When gaseous SiH2(CO) (name: carbonyldihydridosilicon) is calculated with ωB97X-D3(BJ), the distance between the central Si atom and a coordinating H atom is 1.511 Å, the d(Si–C) is 1.896 Å, the C–Si–H angle is 86 degrees and the hydrogen–silicon–hydrogen angle is 98 degrees.
We ran ωB97X-D3(BJ) on gaseous Si2H6 (name: disilane) and found that its distance between the central Si atom and a coordinating H atom is 1.485 Å, its d(Si–Si) is 2.331 Å, its H-Si-H angle (at the central atom) is 109 degrees and its H-Si-Si angle (at the central atom) is 110 degrees.
We ran ωB97X-D3(BJ) on gaseous SiH4 (name: silane) and found that its distance between the central Si atom and a coordinating H atom is 1.482 Å and its hydrogen–silicon–hydrogen angle is 109 degrees.
We ran B3LYP-D4/C-PCM on the second transition state in the aqueous oxidation of the Si-H bond of Si(GeH3)2(OH)-H (a cluster model of SiGe) by peracetic acid (3 further explicit waters, etchant at 1 mol/L, multistep oxidation; at this point: 2 H transfers) and found that its r(Si–H_leaving) is 1.489 Å and its abs(ν_imag) is 529 cm⁻¹.
When the first transition state in the aqueous oxidation of the Si-H bond of Si(OH)2F-H by peracetic acid (3 further explicit waters, etchant at 1 mol/L, multistep oxidation; at this point: Si-O forms and H transfer) is calculated with B3LYP-D4/C-PCM, the r(Si–H_leaving) is 1.470 Å, the abs(ν_imag) is 230 cm⁻¹, the d(Si–O) of the forming bond is 2.148 Å and the angle of the bond being formed to the leaving-group bond is 75 degrees.
When gaseous SiHBr3 is calculated with PBE0-D3(BJ), the d(Si-H), centre to ligand is 1.471 Å, the d(Si-Br), centre to ligand is 2.196 Å, the IAO charge on the central Si is 0.80 e and the Q_Bader of the central Si is 2.68 e.
We ran B3LYP-D4/C-PCM on the first transition state in the aqueous cleavage of the Si-H bond of SiH(SiH3)2-H (a cluster model of silicon) by two HF (3 further explicit waters, etchant at 1 mol/L, its parts already together, associative path; at this point: Si-F forms and 4 H transfers) and found that its r(Si–H_leaving) is 1.612 Å, its abs(ν_imag) is 305 cm⁻¹, its d(Si–F) of the forming bond is 1.881 Å and its angle of the bond being formed to the leaving-group bond is 179 degrees.
We ran B3LYP-D4/C-PCM on the intermediate in the aqueous oxidation of the Si-H bond of Si(SiH3)3-H (a cluster model of silicon) by H2O2 (3 further explicit waters, etchant at 1 mol/L, multistep oxidation; at this point: adduct) and found that its r(Si–H_leaving) is 1.495 Å, its new-bond length d(Si–O) is 2.154 Å and its angle between the newly bound group and the leaving group at the reaction center is 81 degrees.
We ran ωB97X-D3(BJ) on the vapor-phase conversion of Ru(C₆H₆) into RuH(SiHCl₂)(C₆H₆) via SiH₂Cl₂ oxidative addition and found that its Si–H bond length (reacting bond, second reactant) is 1.47 Å, its MBO(Si–H) for the reacting bond in the second reactant is 0.94 and its Hirshfeld atomic charge q(Si) in the second reactant is 0.35 e.
We ran B3LYP-D4/C-PCM on the first transition state in the aqueous cleavage of the Si-H bond of SiH(SiH3)2-H (a cluster model of silicon) by HF2⁻ (2 further explicit waters, etchant at 1 mol/L, associative path; at this point: Si-F forms) and found that its r(Si–H_leaving) is 1.532 Å, its abs(ν_imag) is 94 cm⁻¹, its d(Si–F) of the forming bond is 2.264 Å and its angle of the bond being formed to the leaving-group bond is 178 degrees.
When gaseous SiHCl2Br⁻ (doublet, anion of: bromodichlorosilane) is calculated with ωB97X-D3(BJ), the d(Si–H) is 1.486 Å, the shortest center-to-ligand Si-Cl distance is 2.116 Å, the longest centre–ligand distance r_max(Si–Cl) is 2.237 Å, the d(Si–Br) is 2.484 Å, the minimum bond angle θ(Br–Si–Cl) is 98 degrees and the largest angle subtended at Si by Br and Cl is 158 degrees.
When gaseous SiHFCl⁺ (singlet, cation of: chlorofluorosilyl radical) is calculated with ωB97X-D3(BJ), the d(Si–H) is 1.459 Å, the d(Si–F) is 1.539 Å, the d(Si–Cl) is 1.930 Å, the Cl–Si–F angle is 119 degrees, the Cl–Si–H angle is 124 degrees and the F–Si–H angle is 117 degrees.